Compound & System & Theory & Remark & Result \\
\hline
surface reaction RuH$_{2}$(PF$_{3}$)_ads → RuH$_{2}$_ads + PF$_{3}$_ads on RuAl(100), Al termination & - & harmonic transition-state theory on RPBE//rev-vdW-DF2 & an adsorbate has partly split & lg(k$_{rev}$/s⁻¹) at 300 °C, site-normalised, unit coverages 1.2 \\
SiH$_{3}$CH$_{2}$CHCH$_{2}$* -> SiH$_{2}$CH$_{2}$CHCH$_{2}$* + H* on IrSi(011) with Si termination, in the b < a < c setting & - & harmonic transition-state theory on rev-vdW-DF2 & this method missed its lab check on barriers; it probably has a faster way to split & lg(k$_{rev}$/s⁻¹) at 300 °C, site-normalised, unit coverages -3.1; log10 of the reaction probability per gas-surface collision at 300 °C 0.0 \\
the reaction Mo(cyclo[CCHCHCHCH])(CO)2(NO)* → Mo(CO)2(NO)* + cyclo[CCHCHCHCH]* on Mo(110) & - & harmonic transition-state theory on rev-vdW-DF2 & this method missed its lab check on barriers; the barrier may be far too high, as the path may not begin at the reactant's lowest pose; DFT didn't follow the whole path & lg(k$_{rev}$/s⁻¹) at 300 °C, site-normalised, unit coverages -9.5 \\
H$_{2}$O + F → HF + OH reaction with all species adsorbed on Cu(111) & - & harmonic transition-state theory on r2SCAN+rVV10//rev-vdW-DF2 & the same calculation in rev-vdW-DF2 missed its lab check on barriers & lg(k$_{rev}$/s⁻¹) at 300 °C, site-normalised, unit coverages 12.5 \\
RhH(PF$_{3}$)$_{3}$* dissociation to Rh(PF$_{3}$)$_{3}$* + H* at the (111) surface of rhodium & - & harmonic transition-state theory on r2SCAN+rVV10//rev-vdW-DF2 & the same calculation in rev-vdW-DF2 missed its lab check on barriers; a bond is so stretched that an adsorbate may be little more than its pieces; the slab's lower magnetic state isn't used & lg(k$_{rev}$/s⁻¹) at 300 °C, site-normalised, unit coverages 8.6 \\
reaction Mo(NH3)(Cp)* → Mo(Cp)* + NH3* on Mo/N-terminated β-Mo2N(001) & - & harmonic transition-state theory on rev-vdW-DF2 & this method missed its lab check on barriers; the program warned about an electronic state & lg(k$_{rev}$/s⁻¹) at 300 °C, site-normalised, unit coverages 6.6 \\
the reaction AlBrI* → AlBr* + I* on Al-terminated Al3Ta(110) & - & harmonic transition-state theory on optB88-vdW//rev-vdW-DF2 & the same calculation in rev-vdW-DF2 missed its lab check on barriers; the surface itself rearranges & lg(k$_{rev}$/s⁻¹) at 300 °C, site-normalised, unit coverages 10.9 \\
WOCl* → WCl* + O* on the Si-terminated tetragonal WSi$_{2}$(112) surface & - & harmonic transition-state theory on optB88-vdW//rev-vdW-DF2 & the same calculation in rev-vdW-DF2 missed its lab check on barriers; the surface itself rearranges; a much lower path may exist & lg(k$_{rev}$/s⁻¹) at 300 °C, site-normalised, unit coverages 2.3 \\
the reaction RuH(PF2)2(PF3)2* → Ru(PF2)2(PF3)2* + H* on Ru(0001) & - & harmonic transition-state theory on rev-vdW-DF2 & this method missed its lab check on barriers & lg(k$_{rev}$/s⁻¹) at 300 °C, site-normalised, unit coverages 10.9 \\
the reaction AlHF* → AlF* + H* on Ir(111) & - & harmonic transition-state theory on r2SCAN+rVV10//rev-vdW-DF2 & the same calculation in rev-vdW-DF2 missed its lab check on barriers; no saddle was found on the path & lg(k$_{rev}$/s⁻¹) at 300 °C, site-normalised, unit coverages 12.8 \\
reaction Ir(CH3CH(CH2)CH3)F5* → Ir(CH3C(CH2)CH3)F5* + H* on Al/Ir-terminated IrAl(110) & - & harmonic transition-state theory on rev-vdW-DF2 & this method missed its lab check on barriers & lg(k$_{rev}$/s⁻¹) at 300 °C, site-normalised, unit coverages 5.8 \\
the reaction RhF6* + AlI3* → RhF5* + AlFI3* on Al/Rh-terminated RhAl(110) & - & harmonic transition-state theory on rev-vdW-DF2 & this method missed its lab check on barriers; an adsorbate has partly split; no saddle, as the path falls straight to the products; further bonds break past the saddle & lg(k$_{rev}$/s⁻¹) at 300 °C, site-normalised, unit coverages -26.3 \\
surface reaction SiH$_{3}$SiH$_{2}$SiH$_{2}$(a) → SiH$_{3}$SiH$_{2}$(a) + SiH$_{2}$(a) on Si-terminated MnP-structured RhSi(011) (axes b < a < c) & - & harmonic transition-state theory on RPBE//rev-vdW-DF2 & an adsorbate has partly split; the saddle has no imaginary mode on a rigid slab & lg(k$_{rev}$/s⁻¹) at 300 °C, site-normalised, unit coverages 2.7 \\
Al(CH$_{3}$CH(CH$_{2}$)CH$_{3}$)(acac)* → Al(acac)* + CH$_{3}$CH(CH$_{2}$)CH$_{3}$* on the Al/Co-terminated CoAl(110) surface & acac: acetylacetonate & harmonic transition-state theory on r2SCAN+rVV10//rev-vdW-DF2 & the same calculation in rev-vdW-DF2 missed its lab check on barriers; an earlier saddle may be higher; the slab's lower magnetic state isn't used & lg(k$_{rev}$/s⁻¹) at 300 °C, site-normalised, unit coverages 8.1 \\
the reaction Al(Me-amd)Cl2* → AlCl2* + Me-amd* on Al/Sc-terminated Al3Sc(111) & Me-amd: N,N'-dimethylacetamidinate & harmonic transition-state theory on optB88-vdW//rev-vdW-DF2 & the same calculation in rev-vdW-DF2 missed its lab check on barriers & lg(k$_{rev}$/s⁻¹) at 300 °C, site-normalised, unit coverages 9.2; log10 of the reaction probability per gas-surface collision at 300 °C 0.0 \\
the reaction SiH3Cl* → SiH3* + Cl* on Ni/Si-terminated NiSi(010) (axes b < a < c) & - & harmonic transition-state theory on r2SCAN+rVV10//rev-vdW-DF2 & the same calculation in rev-vdW-DF2 missed its lab check on barriers; a pose with a barely broken bond is lower & lg(k$_{rev}$/s⁻¹) at 300 °C, site-normalised, unit coverages 5.2 \\